DFT results

According to r2SCAN, MgSbF5 in P21/c has a volume of 13.7 Å³ per atom.
At the r2SCAN level, Y5Ag4Zn in P4/mmm shows an interband ε2 (3 eV) of 6.5 and an interband ε2 (5 eV) of 4.9.